Simulation summary

With r2SCAN meta-GGA, we obtain for the (110) surface of Ag1 K1 O1 (space group I4/mmm) a surface energy of 0.28 J m⁻².
With r²SCAN+rVV10, we obtain for the (102) surface of Sb1 Te5 (space group P2/m) (remark: perhaps lowered by a distortion) a surface energy of 0.33 J m⁻².
With r2SCAN meta-GGA, we obtain for the (112) surface of Gd1 K1 S4 (space group P4/nbm) a surface energy of 0.45 J m⁻².
Calculations on the (010) surface of Br1 Dy1 Mo1 O4 (space group P-1) with r2SCAN meta-GGA yield a surface energy of 0.42 J m⁻².